Si8BC8P (P3m1) by HSE06 with spin-orbit coupling where it matters, averaged at 300 K, over all directions => direction-averaged hole mass from HSE06 0.71 m₀
NaLiCa4Sb2O2 (I4/mmm), carriers: both by HSE06 with spin-orbit coupling where it matters, averaged at 300 K, over all directions => direction-averaged hole mass from HSE06 0.19 m₀
3R-AgScO2, carriers: holes by HSE06 with spin-orbit coupling where it matters, averaged at 300 K, over all directions => direction-averaged hole mass from HSE06 0.95 m₀
BeGeP2 (Pmc2_1) by HSE06 with spin-orbit coupling where it matters, averaged at 300 K, over all directions => direction-averaged hole mass from HSE06 0.43 m₀
AgMg2InTe4 (I-42m) by HSE06 with spin-orbit coupling where it matters, averaged at 300 K, over all directions => direction-averaged hole mass from HSE06 0.69 m₀
Cd3Te2S (P31m), carriers: both by HSE06 with spin-orbit coupling where it matters, averaged at 300 K, over all directions => direction-averaged hole mass from HSE06 0.36 m₀
Y3PN4 (R3m) by HSE06 with spin-orbit coupling where it matters, averaged at 300 K, over all directions => direction-averaged hole mass from HSE06 2.79 m₀
Si16BC14N (Pmm2), carriers: holes by HSE06 with spin-orbit coupling where it matters, averaged at 300 K, over all directions => direction-averaged hole mass from HSE06 0.63 m₀
Mg2InSbTe2 (P3m1), carriers: holes by HSE06 with spin-orbit coupling where it matters, averaged at 300 K, over all directions => direction-averaged hole mass from HSE06 0.22 m₀
Cd2Zn3InGa4As5S5 (Pmm2) by HSE06 with spin-orbit coupling where it matters, averaged at 300 K, over all directions => direction-averaged hole mass from HSE06 0.25 m₀
CaPbSe2 (I4_1/amd), carriers: both by HSE06 with spin-orbit coupling where it matters, averaged at 300 K => direction-averaged hole mass from HSE06 0.22 m₀
TlPbF3 (Pm-3m) by HSE06 with spin-orbit coupling where it matters, averaged at 300 K => direction-averaged hole mass from HSE06 0.33 m₀
PdPtSe2 (Pmmm), carriers: both by HSE06 with spin-orbit coupling where it matters, averaged at 300 K, over all directions => direction-averaged hole mass from HSE06 0.50 m₀
rhombohedral GeSe (R3m) by HSE06 with spin-orbit coupling where it matters, averaged at 300 K, over all directions => direction-averaged hole mass from HSE06 0.25 m₀
In2WN4 (Fd-3m) by HSE06 with spin-orbit coupling where it matters, averaged at 300 K, over all directions => direction-averaged hole mass from HSE06 0.73 m₀
AlGe2Te (P-3m1), carriers: both by HSE06 with spin-orbit coupling where it matters, averaged at 300 K, over all directions => direction-averaged hole mass from HSE06 0.32 m₀
ordered W0.5Mo0.5S4 (Amm2), carriers: holes by HSE06 with spin-orbit coupling where it matters, averaged at 300 K, over all directions => direction-averaged hole mass from HSE06 1.15 m₀
perovskite calcium hafnium sulfide, carriers: holes by HSE06 with spin-orbit coupling where it matters, averaged at 300 K, over all directions => direction-averaged hole mass from HSE06 0.47 m₀
TlDySe2 (R-3m) by HSE06 with spin-orbit coupling where it matters, averaged at 300 K (remark: without spin-orbit coupling) => direction-averaged hole mass from HSE06 0.26 m₀
MgAs2Cl2 (P-3m1) by HSE06 with spin-orbit coupling where it matters, averaged at 300 K => direction-averaged hole mass from HSE06 0.35 m₀
Zn4In3AlP4Te4 (R3m), carriers: both by HSE06 with spin-orbit coupling where it matters, averaged at 300 K => direction-averaged hole mass from HSE06 0.35 m₀
Li2Ti2O3 (R-3m) by HSE06 with spin-orbit coupling where it matters, averaged at 300 K, over all directions => direction-averaged hole mass from HSE06 0.46 m₀
TlAlSe2 (I4/mcm), carriers: both by HSE06 with spin-orbit coupling where it matters, averaged at 300 K => direction-averaged hole mass from HSE06 0.50 m₀
CuNiO2 (Cmmm), carriers: holes by HSE06 with spin-orbit coupling where it matters, averaged at 300 K (remark: without spin-orbit coupling) => direction-averaged hole mass from HSE06 0.88 m₀
ZrNH (P2_1/m) by HSE06 with spin-orbit coupling where it matters, averaged at 300 K, over all directions => direction-averaged hole mass from HSE06 0.45 m₀
C18H5 (P2/m), carriers: holes by HSE06 with spin-orbit coupling where it matters, averaged at 300 K => direction-averaged hole mass from HSE06 0.32 m₀
Tl2LaBr5 (Pnma), carriers: holes by HSE06 with spin-orbit coupling where it matters, averaged at 300 K => direction-averaged hole mass from HSE06 0.58 m₀
AlSi3C3N (R3m) by HSE06 with spin-orbit coupling where it matters, averaged at 300 K, over all directions => direction-averaged hole mass from HSE06 1.20 m₀
beta-indium monoselenide (P6_3/mmc) by HSE06 with spin-orbit coupling where it matters, averaged at 300 K => direction-averaged hole mass from HSE06 0.32 m₀; vs measured: InSe (hexagonal): hole mass 0.5 m_e (in the basal plane)
ZrTeSe2 (Pmn2_1), carriers: both by HSE06 with spin-orbit coupling where it matters, averaged at 300 K => direction-averaged hole mass from HSE06 0.54 m₀
CsAu (Fm-3m) by HSE06 with spin-orbit coupling where it matters, averaged at 300 K => direction-averaged hole mass from HSE06 0.52 m₀
ZrNb2WO4(AsO4)4 (P4), carriers: holes by HSE06 with spin-orbit coupling where it matters, averaged at 300 K, over all directions => direction-averaged hole mass from HSE06 0.62 m₀